Simulation summary

surface reaction HCOOH(ads) → CHOH(ads) + O(ads) on Ir(111) precovered with 1.2 ethylcyclopentadienyl groups per nm², slab cell with a surface area of 1.61 nm² by rev-vdW-DF2 (remark: this method missed its lab check on clean surfaces' barriers; any barrier to entering the layer is left out) => energy of the transition state relative to the gas-phase reactant 0.10 eV